Calculated properties

## a Σ3(111) grain boundary in Cu, second form, with C in hole 1, in a 6-fold cell
PET-MAD (a learned potential) results
segregation energy per defect: -0.0999 eV
boundary energy: 0.0517 J/m²
excess volume: 0.177 Å

## O adsorbed on monolayer Mo on Ag/Au(111)
the mean of r2SCAN and BEEF-vdW results
O adsorption energy at 1/4 ML: -4.82 eV
change in work function at 1/4 ML: -0.59 eV
energy of swapping the top two layers under oxygen: 1.3 eV/atom

## Ga for Ge in plane 4 (site 3, with 2 Ge and 2 Si as neighbours) at a contact of amorphous Ti0.50(Si,Ge)0.50 on Si0.5Ge0.5, sample 1
HSE06 + SOC results
segregation energy from the bulk: -0.408 eV
shift of the electron barrier: 0.874 eV

## Pb hopping along Si³⁺-O-Si⁴⁺ at a Si(110)/SiO2 interface, model A (across 18: Si-O-Si 143°) at -0.1% strain
PET-MAD (a learned potential) results
formation energy relative to the atom in crystalline Si: 1.84 eV
energy change in the hop: 0.0245 eV

## Σ3(111) GB in Mo with O segregated to the small-volume substitutional site
PET-MAD (a learned potential) results
segregation energy per defect: -2.17 eV
boundary energy: -0.222 J/m²
excess volume: 0.526 Å

## oxygen on the (111) face of silver subjected to +1% strain
r2SCAN (VASP) results
O adsorption energy at 1/4 ML: -0.477 eV
change in work function at 1/4 ML: 1.2 eV

## a Σ17(530) grain boundary in Cu with S in hole 1
r2SCAN results
segregation energy per defect: -0.923 eV
boundary energy: 0.544 J/m²
excess volume: 0.675 Å
specific resistance: 0.4894 fΩ m²

## a Σ5(210) grain boundary in Rh with Si for its roomy atom
PET-MAD (a learned potential) results
segregation energy per defect: -1.63 eV
boundary energy: -0.249 J/m²
excess volume: 0.896 Å

## substitutional S on Si site 7, coordinated by 7 Ti, 2 Ge and 1 Si, in the amorphous layer at the Ti0.50(Si,Ge)0.50/Si0.5Ge0.5 interface (wide sample 3)
r2SCAN results
volume added by the dopant: 2.63 Å³
energy left once the dopant is taken out: 0.0011 eV
volume change left once the dopant is taken out, in size: 0.065 Å³

## amorphous Ti0.50(Si,Ge)0.50 contact to Si0.5Ge0.5 with Ge replaced by C at film site 1 (neighbouring atoms 4 Ti, 2 Ge and 1 Si, sample 22)
PET-MAD (a learned potential, unrelaxed) results
segregation energy from the bulk: -0.338 eV

## N hopping along Ge(for Si²⁺)-B(for O)-Si⁴⁺ at a Si(001)/SiO2 interface, model B (across 26: Si-O-Si 153°) at +7.7% strain
HSE06 results
energy change in the hop: -0.748 eV
migration barrier: 2.18 eV

## aluminum impurity occupying germanium site 3 in plane 5, surrounded by 1 Ge and 3 Si, at an amorphous Ti0.50(Si,Ge)0.50 contact on Si0.5Ge0.5 (sample 4)
a tunnelling model on HSE06 + SOC results
log10 of the contact resistivity in Ω cm²: -9.37